Relaxed structures from a DFT study of atomic I adsorbed on Si-terminated NiSi2(111) precovered with 6.9 I per nm²

They can include metastable forms and reference structures, such as a clean host or a free molecule. Learned potentials proposed many of the starting structures, and made any amorphous part.

A slab (I9Ni36Si72), relaxed in rev-vdW-DF2 with the first 54 atoms held:
117
Lattice="11.5344 0 0 -5.7672 9.9891 0 0 0 27.5" pbc="T T F"
Si 0 2.22 6
Si 3.845 2.22 6
Si 7.69 2.22 6
Si -1.922 5.55 6
Si 1.922 5.55 6
Si 5.767 5.55 6
Si -3.845 8.879 6
Si 0 8.879 6
Si 3.845 8.879 6
Ni 1.922 1.11 6.785
Ni 5.767 1.11 6.785
Ni 9.612 1.11 6.785
Ni 0 4.44 6.785
Ni 3.845 4.44 6.785
Ni 7.69 4.44 6.785
Ni -1.922 7.769 6.785
Ni 1.922 7.769 6.785
Ni 5.767 7.769 6.785
Si 0 0 7.57
Si 3.845 0 7.57
Si 7.69 0 7.57
Si -1.922 3.33 7.57
Si 1.922 3.33 7.57
Si 5.767 3.33 7.57
Si -3.845 6.659 7.57
Si 0 6.659 7.57
Si 3.845 6.659 7.57
Si 1.922 1.11 9.139
Si 5.767 1.11 9.139
Si 9.612 1.11 9.139
Si 0 4.44 9.139
Si 3.845 4.44 9.139
Si 7.69 4.44 9.139
Si -1.922 7.769 9.139
Si 1.922 7.769 9.139
Si 5.767 7.769 9.139
Ni 0 0 9.924
Ni 3.845 0 9.924
Ni 7.69 0 9.924
Ni -1.922 3.33 9.924
Ni 1.922 3.33 9.924
Ni 5.767 3.33 9.924
Ni -3.845 6.659 9.924
Ni 0 6.659 9.924
Ni 3.845 6.659 9.924
Si 0 2.22 10.709
Si 3.845 2.22 10.709
Si 7.69 2.22 10.709
Si -1.922 5.55 10.709
Si 1.922 5.55 10.709
Si 5.767 5.55 10.709
Si -3.845 8.879 10.709
Si 0 8.879 10.709
Si 3.845 8.879 10.709
Si -1.896 3.315 12.299
Si 1.948 3.315 12.299
Si 5.793 3.315 12.299
Si -3.819 6.644 12.299
Si 0.026 6.644 12.299
Si 3.871 6.644 12.299
Si -5.741 9.974 12.299
Si -1.897 9.974 12.299
Si 1.948 9.974 12.299
Ni 0.028 2.204 13.036
Ni 3.872 2.204 13.035
Ni 7.717 2.204 13.035
Ni -1.895 5.534 13.035
Ni 1.95 5.534 13.035
Ni 5.795 5.534 13.035
Ni -3.817 8.863 13.036
Ni 0.028 8.863 13.035
Ni 3.872 8.863 13.035
Si 1.95 1.094 13.835
Si 5.795 1.094 13.834
Si 9.639 1.094 13.834
Si 0.027 4.424 13.835
Si 3.872 4.424 13.834
Si 7.717 4.424 13.834
Si -1.895 7.754 13.834
Si 1.95 7.754 13.834
Si 5.795 7.753 13.834
Si 0.045 2.194 15.497
Si 3.889 2.195 15.498
Si 7.733 2.194 15.496
Si -1.878 5.524 15.497
Si 1.967 5.524 15.497
Si 5.812 5.524 15.496
Si -3.801 8.853 15.497
Si 0.044 8.854 15.497
Si 3.889 8.854 15.496
Ni 1.969 1.083 16.088
Ni 5.812 1.084 16.087
Ni 9.657 1.084 16.087
Ni 0.047 4.413 16.088
Ni 3.89 4.414 16.087
Ni 7.735 4.413 16.087
Ni -1.877 7.743 16.087
Ni 1.967 7.744 16.087
Ni 5.812 7.743 16.087
Si -1.877 3.303 16.969
Si 1.969 3.303 16.969
Si 5.814 3.303 16.969
Si -3.799 6.632 16.969
Si 0.047 6.633 16.969
Si 3.892 6.633 16.97
Si -5.721 9.962 16.97
Si -1.876 9.963 16.97
Si 1.969 9.962 16.97
I -1.884 3.308 19.439
I 1.962 3.309 19.439
I 5.807 3.308 19.44
I -3.806 6.637 19.44
I 0.039 6.638 19.438
I 3.883 6.638 19.44
I -5.729 9.968 19.439
I -1.882 9.968 19.439
I 1.962 9.968 19.44
